RhSbTeO6 [P21] by r²SCAN+rVV10 -> formation energy -1.25 eV per atom
CaRuSb2Te6 [#10] by DFT-r2SCAN -> formation energy -0.42 eV per atom
Zr5Co2Pd13 [P4/m] by DFT-r2SCAN -> formation energy -0.70 eV per atom
BaV3Au [#129] by DFT-r2SCAN -> formation energy -0.05 eV per atom
Sc3AsSe6 [#12] by r²SCAN+rVV10 -> formation energy -1.51 eV per atom
Bi2Ni2S5 [C2/m] by r²SCAN+rVV10 -> formation energy -0.42 eV per atom
ScSbF6 [#40] by r²SCAN+rVV10 -> formation energy -3.34 eV per atom
TaCo2As3 [#224] by r²SCAN+rVV10 -> formation energy -0.11 eV per atom